Calculations on the Ru_i defect in α-Al2O3 (space group R-3c, No. 167) (charge -1, spin 1/2, about C1 symmetry, nucleus: Ru with 4 O at 2.01 to 2.52 Å and 3 Al at 2.19 to 2.28 Å, part of the defect and with the most spin) with HSE (remark: transition-metal guests' couplings missed their lab check; this charge is never the stable one; the orbital term is left out, and may be large) yield a ¹⁰¹Ru A-tensor principal component (smallest in magnitude) of -56.3 MHz, a principal ¹⁰¹Ru hyperfine coupling constant (intermediate in magnitude) of -108 MHz, a largest-magnitude principal value of the ¹⁰¹Ru hyperfine tensor of -150 MHz and an A_iso,cp(¹⁰¹Ru) of 15.1 MHz.